NiInSn in Ima2; PBEsol (remark: doubtful: the cell and its end members may not have kept one structure); mixing energy relative to NiIn₂ and NiSn₂ in the I4/mcm structure: -22.31 meV per atom